Computed values

CaAl2HfO6 [R32]
functional: DFT (PBEsol)
effective mass of electrons: 0.72 m₀

Al [Fm-3m]
functional: PET-MAD-S 1.6 (machine-learned potential)
incompressibility: 83 GPa
lab value: bulk modulus = 70 GPa

CaAl2Si2 [P-3m1], +2% isotropic strain within the (0001) plane
functional: SevenNet-0 (machine-learned potential)
remark: without LO-TO splitting
highest phonon wavenumber at q = 0 (without LO–TO splitting): 331 cm^-1

rhombohedral BiAlO3 [R3c], +2.4% axial strain in the [0001] direction
functional: vdW-DF2
calculated direct gap Eg,dir: 3.186 eV

AlB2N2Sb [Cm]
functional: rVV10
V/N: 16.2 Å³ per atom

Cs2PbZnBr6 [P4/mmm]
functional: PET-OMat-S (machine-learned potential)
elastic tensor component C44: 4.87 GPa
Poisson's ratio (Voigt–Reuss–Hill average): 0.317
longitudinal wave velocity of the polycrystalline aggregate: 2.592 km s⁻¹
transverse acoustic velocity vT in polycrystalline form: 1.343 km s⁻¹
elastic-constant Debye temperature TD: 133.4 K

NaBiHfTiO6 [F-43m]
functional: MACE-MPA-0+D3(BJ) (machine-learned potential)
remark: without LO-TO splitting
highest phonon wavenumber at q = 0 (without LO–TO splitting): 880 cm^-1

SrIn2SbP [P63mc], +1% uniaxial strain along [0001]
functional: rev-vdW-DF2
strain energy per atom: 0.596 meV per atom
uniaxial stress (+ tensile, − compressive): 0.633 GPa

ordered In0.75Ga0.25Se0.625S0.375 [Pm], -2.4% isotropic strain within the (001) plane
functional: DFT (LDA)
effective mass of electrons: 0.12 m₀

CuSb2GaSe5 [P3m1]
functional: PW91
electronic density of states near the Fermi level (within about 0.2 eV): 0.200 states/eV per atom

ZrPdNi2Si4 [Pm]
functional: PET-OMat-S (machine-learned potential)
remark: without LO-TO splitting
highest phonon wavenumber at q = 0 (without LO–TO splitting): 439 cm^-1

TaPtAs2Br2 [Pm], +0.5% uniaxial strain along [010]
functional: PBE+D3(BJ)
maximum distance from Ta to its first-shell neighbors: 2.866 angstrom

CoNiAl [I4mm]
functional: SevenNet-l3i5 (machine-learned potential)
remark: doubtful: it relaxed to a cell whose proportions differ from the given one's by over 8%
incompressibility: 172 GPa

Ge2SbGaTe5 [P3m1]
functional: DFT (r2SCAN)
remark: doubtful: it includes the strain energy of another functional's geometry
heat of formation: -0.09 eV/atom

TiTaN2 [P-6m2], at 2 GPa
functional: revPBE
electronic density of states near the Fermi level (within about 0.2 eV): 0.433 states/eV per atom
avg. Fermi velocity vF: 3.881 10⁵ m/s

ZnSiS3 [Cc], +1.5% axial strain in the [001] direction
functional: PBE0@PBE
calculated E_gap: 4.30 eV